DFT results

one-shot HSE06 on r2SCAN+rVV10 orbitals and geometries gives a vacuum-separated HfO₂ (101) slab containing 8 cation planes and constructed from the non-centrosymmetric orthorhombic structure (space group Pca2_1) (bulk P along [001], H₂O surface density of 5 per 36 Å² on each of the two faces) (remark: not checked against measurements) an E_rel of the parent crystal (reference: bulk monoclinic P21/c) of 71.9 meV per cation.

RPBE ΔSCF on r2SCAN+rVV10 geometries predicts that a Se atom (in HSe; bonded to H, and to 3 Ru of the surface) of reacted H2Se (split into HSe (on Ru) and H (on Ru)) on (0001) face of ruthenium with 25% of its hcp hollows filled by oxygen in a 2×2 superstructure (0.99 nm⁻² coverage) (remark: its lab check passed, but had no case like this; its calibration, in a metal, may not carry over; other products may be lower) has a BE(Se 3d5/2) relative to the Fermi edge with single-line experimental calibration of 54.54 eV.

r2SCAN gives interstitial hydrogen in low-density amorphous InGaZnO₄ (5.53 g/cm³) (EF at CBM, ½H₂ as reference state, 168-atom structure no. 4) (remark: a learned potential made the glass; not checked against measurements; corrected for the glass's own relaxation) a defect formation energy at the lowest-energy site, q = +1 of -1.26 eV.

HSE06 predicts that a nitrogen–aluminum defect pair (N_O–Al_Si) in alpha-quartz silica (defect charge +1, electron spin 1/2, point symmetry ~C1) has a total net spin on aluminum atoms of 0.00 electrons, a total net spin on nitrogen atoms of 0.67 electrons, a total net spin on oxygen atoms of 0.32 electrons and a total net spin on silicon atoms of 0.01 electrons.

CCSD(T)//ωB97X-D3(BJ) gives the gas-phase dissociative electron attachment e⁻ + GeH2(vinyl) → GeH(vinyl)⁻ + H (remark: not checked against measurements) a thermochemical onset at 0 K of 1.34 eV.

r2SCAN-D4//ωB97X-D3(BJ) gives gas-phase negative ion formation via e⁻ + POCl₂ → PCl₂ + O⁻ (remark: not checked against measurements) a thermochemical onset at 0 K of 3.52 eV.

r2SCAN gives an H atom (neighbours Zn at 1.67 Å (which has 3 O), Zn at 1.68 Å (3 O); nearest O at 2.27 and 2.49 Å) at interstitial H (charge 0; as H on metal; nearest metals Zn at 1.7 Å, Zn at 1.7 Å, In at 2.8 Å, Zn at 3.0 Å and In at 3.0 Å) in amorphous indium-zinc oxide (1:5 In:Zn) (remark: a learned potential made the glass; the structure isn't a minimum in HSE06; this form is never the stable one in HSE06) a l = 0 component of the spin population in the atom's PAW augmentation sphere of 0.066 electrons.

PBEsol + Boltzmann transport predicts that the fcc Ir(111)-(1×1)-O surface (one adatom per cell) ((1×1) surface cell) (remark: the same calculation in r2SCAN missed its lab check; the layer's order was imposed; the layer has no moiré or disorder to scatter from) has a complement of the specularity parameter, 1 - p (0 for specular scattering) of 0.516 and a resistivity increase due to surface scattering times film thickness, per surface, for thick films of 3.03 μΩ cm nm.

optB88-vdW//r2SCAN+rVV10 gives the reaction C6H11* + H2O → C6H12O + H* at a full inhibitor layer of 3-hexyne (bound by hexyne + H* → C6H11*; 2.8 per nm²) on Cu₂O(100) with bridging OH at an areal density of 5.6/nm², standing in for copper's native oxide (1.43 nm² supercell) (remark: r2SCAN+rVV10 missed its lab check on layers' densities and losses; a higher saddle may lie on the way) a surface reaction barrier starting from the adsorbed state of 2.11 eV and a ΔETS (vs. separated reactants) of 1.58 eV.

HSE06-D3//r2SCAN+rVV10 predicts that SiHMe3 adsorbed on bare α-Al2O3(0001) (coverage 0.73 per nm², reacted: split into SiC2H7 (on Al and O) and CH3 (on Al), 1 Si-C bond opened) (remark: not checked against measurements; other products may be lower) has a reactive adsorption energy from the gas (negative if exothermic) of -1.36 eV.

r2SCAN-D4//ωB97X-D3(BJ) predicts that the gas-phase dissociative electron attachment e⁻ + SnH2(iPr) → SnH(iPr) + H⁻ (remark: not checked against measurements) has a thermochemical onset at 0 K of 1.47 eV.

HSE06 (relaxed in HSE06) gives interstitial O in amorphous In-Ga-Zn oxide (In:Ga:Zn = 2:1:1) (at a site where it rests at charge 0 as a peroxide ion, with O bonded to In at 2.25 Å, In at 2.34 Å, and O bonded to In at 2.23 Å, In at 2.29 Å, In at 2.30 Å) (remark: a learned potential made the glass; not checked against measurements, and a related check on crystals missed; one site in one model; a lower form of another sort isn't counted) a (0/-) level's depth below the conduction band minimum of 0.35 eV, a (-/2-) level's depth below the conduction band minimum of 1.14 eV, a (0/-) level relative to the valence band maximum of 1.85 eV and a (-/2-) level relative to the valence band maximum of 1.06 eV.

r2SCAN+rVV10 gives an unsupported (001) nanosheet comprising 2 cationic layers of t-Hf₀.₅Zr₀.₅O₂ (P42/nmc) (indexed on a 3.6 × 3.6 × 5.2 Å cell, Hf and Zr in alternate planes, in-plane lattice relaxed, with areas as cut, bare, held to its symmetry) (remark: not checked against measurements; keeps its phase only while its symmetry is held) a mean QTAIM charge of the cations in cation plane 1 from the surface (top and bottom averaged) of 2.60 e.

CCSD(T)//ωB97X-D3(BJ) predicts that vapor-phase CH₃OO splitting into neutral O₂ and CH₃ fragments (parent molecule: methylperoxyl radical) (remark: not checked against measurements) has a D_0 of 1.29 eV.

PBE0-D3(BJ)//ωB97X-D3(BJ) gives the gas-phase dissociative electron attachment e⁻ + OiPr → Me2CO + H⁻ (parent molecule: isopropoxyl radical) (remark: not checked against measurements) a thermochemical onset at 0 K of -0.05 eV.

harmonic transition-state theory on RPBE//rev-vdW-DF2 predicts that the reaction TiCl4* + SiH3* → TiCl3* + SiH3Cl* on Si-terminated C49-TiSi2(021) (axes a < c < b) (remark: a lower minimum lies just before the saddle; DFT didn't follow the whole path) has a log10 of the site-normalized forward rate constant in s⁻¹ at unit coverages, 200 °C of -2.5, a log10 of the site-normalized forward rate constant in s⁻¹ at unit coverages, 300 °C of 0.0 and a log10 of the site-normalized forward rate constant in s⁻¹ at unit coverages, 400 °C of 1.8.

r2SCAN gives the I1 stacking fault on (0001) in cadmium selenide (CdSe) (space group P6₃mc) (remark: not checked against measurements) a fault energy per unit area of 0.6 mJ/m² and an unrelaxed fault energy of 0.6 mJ/m².

r2SCAN gives H interstitial defect in the vicinity of the monoclinic HfO₂(001)/a-SiO₂ interface (site in a-SiO₂ at 6.3 Å from interface no. 1, bound to 1 O in the +1 state and to 1 Si in the -1 state) (remark: one site in one model; a metastable level in HSE06; its depth differs with its charge; the same calculation in HSE06 missed its lab check) an ε(0/-1) − E_VBM (monoclinic HfO₂) of 2.51 eV.

PBEsol on rescaled r2SCAN geometries predicts that a freestanding 1.04-nm-diameter nanowire oriented along the [110] direction of tungsten (W) (space group Im-3m) (periodic cell containing 24 atoms) has a density of states at the Fermi level of 0.816 states/(eV atom).

r2SCAN predicts that InGaZnO₄ (R3m) doped with antimony to 4.9×10²⁰ atoms/cm³ (4% of the gallium sites) (periodically doped crystal, Ga and Zn segregated by layer, neutral dopants, cell held at the pristine r2SCAN size and shape, no spin-orbit interaction) (remark: not checked against measurements) has a theoretical mean energy of the Sb s level in the gap (above the valence band edge) of 1.59 eV, a theoretical bottom of the Sb s level in the gap (above the valence band edge) of 1.50 eV, a theoretical top of the Sb s level in the gap (above the valence band edge) of 1.65 eV, a filling of the Sb s level in the gap of 100 % and a share on Sb of the Sb s level in the gap of 28 %.

ωB97M-V/SMD//B3LYP-D4 gives the first transition state in the aqueous cleavage of the Si-O bond of Si(CH2Cl)(OH)2-OSiH3 (a cluster model of a low-k film or a silane's monolayer) by water (3 further explicit waters, in pure water, associative path; at this point: Si-O forms and 2 H transfers) a Wiberg bond index (WBI) for the Si-O bond to the departing group of 0.54, a partial charge on the central Si from IAO population analysis of 1.77 e, an intrinsic atomic orbital (IAO) charge of the departing oxygen of -1.04 e and a Wiberg bond order of the Si–O bond being formed of 0.53.

transition-state theory on rev-vdW-DF2//r2SCAN+rVV10 predicts that the reaction Hf(NMe2)4 → C8H23HfN4* + H* (by C-H scission; Hf(NMe2)4 = tetrakis(dimethylamido)hafnium) at a full inhibitor layer of iodoethane (bound by EtI → C2H5* + I*; 2.7 per nm²) on bare Cu(111) (1.48 nm² cell, gas at 10 Pa) (remark: not checked against measurements; a product has no bond to the surface, and might desorb; the inhibitors move aside, over an unknown barrier; with estimated vibrations) has a log10 of the reverse rate constant in s⁻¹ at 250 °C of 11.7.

PBEsol + Landauer transport gives the Σ3 (111)[1-10] symmetric tilt grain boundary (coherent twin) in fcc Au (remark: the same calculation in r2SCAN missed its lab check) an area-specific resistance of 0.0403 fΩ m², a 1 − T̄ (T̄ = mean electron transmission probability) of 3.28 % and a Landauer conductance per unit area of 0.8131 ×10¹⁵ S/m².

PBEsol (partly with r2SCAN force constants) + T-matrix and Boltzmann transport gives magnesium on the carbon site (Mg_C) in 4H-silicon carbide (space group P6₃mc) (4H host, 1×10²⁰ cm⁻³ of Mg shifted off k-type C sites, each with q = +2 and 2 unpaired e⁻, scattering by free electrons and holes ignored) (remark: the same calculation in r2SCAN missed its lab check on dopants that give free carriers; the defect's scattering is probably a little low; leaves out scattering by the defect's spin or reorientation; may not be converged in the phonon mesh; from a small supercell, whose images affect the defect strongly) a lattice thermal conductivity perpendicular to the c axis at room temperature of 141 W/(m·K) and a κph(300 K) along c of 140 W/(m·K).

r2SCAN ΔSCF on r2SCAN+rVV10 geometries predicts that an O atom (in C2H3O2; bonded to C, and to Zn of the surface; one of 2 alike) of reacted acetic acid (split into C2H3O2 (on Zn) and H (on O)) on hydroxylated wurtzite ZnO(0001), with 5.6 bridging OH per nm² (coverage 0.92 per nm²) (remark: not checked against measurements; the slab has an unscreened polarization field; other products may be lower) has an O 1s BE shift (reference: O attached to C in AcOH vapor) of -3.01 eV, an initial-state part of BE(O 1s) − BE(1s of C-bonded O in AcOH gas) of -1.10 eV and an electronic relaxation part of the oxygen 1s XPS shift, referenced to O attached to C in AcOH vapour of -1.91 eV.

HSE06//r2SCAN+rVV10 gives the reaction Cl(surface) + 1/2 F2(g) → F(surface) + 1/2 Cl2(g) on Si₀.₅Ge₀.₅(100)-(2×1), one Cl on each dimer atom, with 6.5 Cl nm⁻² subsequently substituted by F (1.23 nm² surface cell) (remark: r2SCAN+rVV10 missed its lab check on metals; a rebuilt layer, which a real surface needn't reach; one random arrangement of the alloy) a coverage-averaged reaction energy, 0 → this coverage of -2.03 eV.

r2SCAN+rVV10 predicts that wurtzite Al₀.₇₅Sc₀.₂₅N alloyed with Y at 8.33% of the cation sites ((0001) film, +3% biaxial strain, one Al₃₂Sc₁₂Y₄N₄₈ SQS) (remark: not checked against measurements) has an ε11^S (static, ⊥ c) of 10.24 and a κ33 (static, fixed strain) of 15.81.

rev-vdW-DF2 predicts that the Rh(111) surface reaction H* + ZnF* → HF* + Zn* (remark: this method puts whole depositions too far uphill) has a reaction energy with each species adsorbed separately of 0.79 eV.

LAK on r2SCAN geometries gives an O atom (bonded to 1 In, 1 Ga and 1 Zn at 1.82 to 2.13 Å) in In-Ga-Zn oxide (amorphous, 2:3:1 metal atomic ratio) (quenched, defect-free, sample ID 2) (remark: such values missed their lab check; a learned potential made the glass) a ¹⁷O QCC (C_Q) of 3.73 MHz.

r2SCAN-D4/SMD//B3LYP-D4 with no outer waters and a literature proton hydration energy gives the loss of H⁺ from [Pt(OH)₂(H₂O)₄]²⁺ to form [Pt(OH)₃(H₂O)₃]⁺ in aqueous solution (remark: the same calculation in ωB97M-V/SMD missed its lab check; the method's mean absolute error on like measurements is 4.0 log units) an acid dissociation constant (pKa) at 25 °C of -8.1.

HSE06 (relaxed in HSE06) predicts that oxygen interstitial defect in amorphous In-Ga-Zn oxide of metal composition In:Ga:Zn = 1:4:1 (at a site where it rests at charge 0 as a peroxide ion, with O bonded to Ga at 2.06 Å, In at 2.26 Å, Zn at 2.29 Å, and O bonded to Ga at 1.97 Å, In at 2.17 Å) (remark: a learned potential made the glass; not checked against measurements, and a related check on crystals missed; one site in one model) has a (0/-) level's depth below the conduction band minimum of 0.51 eV, a (-/2-) level's depth below the conduction band minimum of 1.81 eV, a (0/2-) level relative to the valence band maximum of 2.09 eV, a (0/-) level relative to the valence band maximum of 2.74 eV and a (-/2-) level relative to the valence band maximum of 1.44 eV.

r2SCAN+rVV10 gives the non-polar Pbcn phase of Hf₀.₅Zr₀.₅O₂ with 12.5% of the cations replaced by In and 12.5% by Ta (unstressed, disorder represented by a single Hf₁₂Zr₁₂In₄Ta₄O₆₄ quasirandom cell) a V/N_cation of 36.58 Å³.